Simulation summary

When a (110) slab of thortveitite-type magnesium diarsenate (15.3 Å film) is calculated with PBE, the calculated min. direct gap is 3.473 eV.
We ran PBE0@PBE on the (0001) surface of β-Si3N4 (space group P63/m) (7.3 Å film) and found that its calculated min. direct gap is 4.004 eV. When bulk Si3N4 (c (cubic), Fd-3m) is measured, the band gap is 4.8 eV.
We ran revPBE+D3(BJ) on a (11-20) slab of trigonal AlB2N3 (space group P3m1, #156) (8.2 Å film) and found that its calculated min. direct gap is 2.444 eV.
We ran revPBE+D3(BJ) on SnGeS2Se2 (space group Pm) and found that its calculated min. direct gap is 0.413 eV.